DFT results

With a collision-limit estimate on ωB97M(2)//PBE0-D3(BJ) with Lindemann falloff, we obtain for the gas-phase reaction TiBr3 → TiBr2 + Br (remark: not checked against measurements) a log10 of an upper bound on the rate constant in s⁻¹ (300 °C, in 100 Pa of N2) of -19.4.